First-principles data

| Crystal | Symmetry | System | Theory | Remark | Result |
|---|---|---|---|---|---|
| wurtzite AlN | P6₃mc | (Mg(Al)–v(Al)) defect complex, charge 0, spin 1, about Cs symmetry, nucleus: N with 3 Al at 1.88 to 1.90 Å, 3.56 Å from the atom with the most spin, mean of 2 alike | r²SCAN on HSE06 geometries | the ground state is unsure; may be spin-contaminated; in a test radical the isotropic part was over 25% off the all-electron value | isotropic ¹⁴N hyperfine coupling a 24.4 MHz; axial ¹⁴N hyperfine coupling b (A∥ = a + 2b) 18.6 MHz |
| c-BN | - | (v(B)–Hᵢ) defect complex, charge 0, spin 1, about C3v symmetry, nucleus: N with 4 B at 1.56 to 1.58 Å, 2.46 Å from the atom with the most spin, mean of 6 alike | r²SCAN on HSE06 geometries | in a test radical the isotropic part was over 25% off the all-electron value | isotropic ¹⁴N hyperfine coupling a 3.45 MHz; axial ¹⁴N hyperfine coupling b (A∥ = a + 2b) 1.34 MHz |
| wurtzite GaN | - | (Al(Ga)–Cd(Ga)) defect complex, charge 0, spin 1/2, about Cs symmetry, nucleus: N with 3 Ga at 1.90 to 1.92 Å and 1 Cd at 2.14 Å, 3.55 Å from the atom with the most spin, mean of 2 alike | HSE06 | - | isotropic ¹⁴N hyperfine coupling a 1.72 MHz; axial ¹⁴N hyperfine coupling b (A∥ = a + 2b) 2.90 MHz; quadrupole coupling eQVzz/h of ¹⁴N -0.70 MHz; field-gradient asymmetry η 0.64; net spin on the atom (in its Voronoi cell) 0.052 electrons; net s spin on the atom (in its PAW sphere) 0.001 electrons |
| β-Si₃N₄ | P6₃/m | Rh(Si), charge -1, spin 1, about C1 symmetry, nucleus: N with 2 Si at 1.65 to 1.66 Å and 1 Rh at 2.05 Å, 2.05 Å from the atom with the most spin | r²SCAN on HSE06 geometries | in a test radical the isotropic part was over 25% off the all-electron value | isotropic ¹⁴N hyperfine coupling a 16.6 MHz; axial ¹⁴N hyperfine coupling b (A∥ = a + 2b) 3.59 MHz |